| Formula | Symmetry | Functional | Remark | Energy of mixing ΔE_mix (reference states: CaBiO2I and CaBiO2Br, both in space group Cmcm) [meV per atom] |
|---|---|---|---|---|
| Ca4Bi4O8I3Br | Cm, #8 | DFT (r2SCAN) | doubtful: it includes the strain energy of another functional's geometry | 2.694 |